Calculated properties

monoclinic Ti₄Rh₃Au₅ (#12)
functional: rev-vdW-DF2
remark: doubtful: it includes the strain energy of another functional's geometry
mixing enthalpy with respect to Cmmm TiRh₂ and Cmmm TiAu₂: -8.991 meV/atom